The (101) surface of Bi2O2Se (I4/mmm) (11.1 Å film) was studied in DFT (LDA) (remark: doubtful: it includes the strain energy of another functional's geometry), where its surface energy equals 0.63 J/m2.
Within Stillinger-Weber (force field), ordered Hg0.5Zn0.5S (P3m1, trigonal) is found to have a shear modulus (Hill average) of 28.08 GPa, a Young's modulus (Hill average) of 76.04 GPa, an elastic constant C11 of 130.3 GPa, an elastic constant C12 of 67.36 GPa, an elastic constant C13 of 63.89 GPa and an elastic constant C33 of 130.0 GPa.
Within DFT-PBE, a (11-20) slab of Si3CGe2 (P3m1, trigonal) (3.6 Å film) is found to have a calculated band gap of 0.54 eV.
GeSb2S2Te2 (R3m) was studied in hybrid DFT (HSE06), where its calculated smallest direct gap equals 1.027 eV.
Within DFT-PBE, a (101) slab of copper(II) oxide (P4_2/mmc, tetragonal) (10.3 Å film) is found to have a surface energy of 0.61 J/m2.
Within HSE06@PBE, P at the O position (3-fold site) in hafnia (Pca2_1, orthorhombic) (1 in 16) is found to have a calculated widest gap near the Fermi level of 2.046 eV, a calculated gap between filled and empty levels of 1.697 eV, a net spin moment of the cell of 1 μB and a largest spin moment on one atom of 0.268 μB. Experiment gives undoped HfO2 (monoclinic, P21/c) a band gap of 6.0 eV (approximate).
Within HSE06@PBE, a sheet of PbSn3O4 (P4mm) (2 layers) (remark: doubtful) is found to have an ionization energy of 4.28 eV.
Within PBE+D3(BJ), a (001) slab of LiAgF4 (P2_1/c, monoclinic) (8.1 Å film) is found to have an electron affinity of 7.86 eV.
A (11-20) slab of AgGaSbCl (R3m, rhombohedral) (8.7 Å film) was studied in PBE+rVV10L, where its ionization energy equals 5.23 eV.
Within PET-OMAD-S (machine-learned potential), neutral antisite Au on the Sn sublattice (site 1 of 2) in Au3Ag3Sn2 (Amm2, orthorhombic) (32-atom cell, from the pure elements) is found to have a defect formation energy of 0.24 eV.
A (110) slab of Fe2CoNi (Pmmm, orthorhombic) (3.9 Å film) was studied in EAM (force field), where its surface energy equals 1.59 J/m2.
Within PBE+D3(BJ), Zn substituting for Al (site 1 of 4) in Al4Se3S (P3m1) (1 in 16) (remark: doubtful: the moment doesn't fit the electron count, so bands are partly filled on this k-mesh) is found to have a net spin moment of the cell of 0.561 μB and a largest spin moment on one atom of 0.049 μB.